ScCu7La6O14 (No. 148)
functional: r²SCANh
theoretical density: 5.34 g/cc
signed distance to the hull of all other phases (positive above): 38 meV/atom

RbTi2P3O12 (No. 198)
functional: DFT (r2SCAN)
theoretical density: 3.25 g/cc
signed distance to the hull of all other phases (positive above): -21 meV/atom
E_coh: 5.81 eV/atom

Ni4AgBi5 (Cmcm)
functional: rev-vdW-DF2
theoretical density: 11.08 g/cc
signed distance to the hull of all other phases (positive above): 35 meV/atom
electronic DOS g(EF): 0.61 per eV per atom

Zr2Sc3Tl2N4 (No. 164)
functional: DFT (r2SCAN)
theoretical density: 7.99 g/cc
signed distance to the hull of all other phases (positive above): 109 meV/atom
E_coh: 5.76 eV/atom
electronic DOS g(EF): 0.35 per eV per atom

Hf3O (P6322)
functional: DFT (r2SCAN)
theoretical density: 13.37 g/cc
E_coh: 6.94 eV/atom
electronic DOS g(EF): 0.534 per eV per atom

GaHf3C2 (No. 194)
functional: DFT (r2SCAN)
theoretical density: 11.61 g/cc
signed distance to the hull of all other phases (positive above): -8 meV/atom
E_coh: 7.15 eV/atom
electronic DOS g(EF): 0.20 per eV per atom

HgCu23As7PoS32 (No. 8)
functional: r²SCANh
theoretical density: 4.77 g/cc

Zr2Hf23Be24Te24 (No. 25)
functional: r²SCAN+rVV10
theoretical density: 8.29 g/cc
signed distance to the hull of all other phases (positive above): 35 meV/atom
E_coh: 5.00 eV/atom
electronic DOS g(EF): 0.28 per eV per atom